Simulation summary

Task: estimate the r2SCAN+rVV10 result for Tl3Mn2PaSe6 (C2/m, No. 12).
Answer: energy above hull 0.0 meV/atom, cohesive energy 4.05 eV/atom, density 7.57 g/cm³ and formation energy with spin-orbit coupling -0.934 eV/atom

Task: estimate the r2SCAN+rVV10 shifted to the HSE06 gap result for C4H4N6O7 (P-1, No. 2).
Answer: refractive index at 589 nm (at 49° from b) 1.65, refractive index at 589 nm (at 8° from c) 1.68 and refractive index at 589 nm (at 42° from a) 1.88

Task: estimate the r2SCAN+rVV10 result for YAuSnTe3 (P2_1/m, No. 11).
Answer: electrons per atom (filled shells, Te 5s) 1.8, band centre from the valence band top (filled shells, Te 5s) -11.24 eV, electrons per atom (filled shells, Te 5p) 4.5 and band centre from the valence band top (filled shells, Te 5p) -2.60 eV

Q: What does r2SCAN give for Cu3Au2Zn8 (Cmmm, No. 65)?
A: The states at Fermi level with spin-orbit coupling is 0.29 per eV per atom.